Computed values

Formula, System, Method, Remark, pre-reaction adsorption energy (negative = favorable) [eV], Relative energy of the product (separated reactants = 0) [eV]
bare (111) surface of cubic bixbyite Y2O3, "etch step SOCl2(g) → Cl (on 3 Y) + SOCl (on 1 O and 1 Y) (SOCl2 breaking its S-Cl bond), lateral cell size: 1.94 nm²", RPBE//r2SCAN+rVV10, not checked against measurements, -0.13, -2.59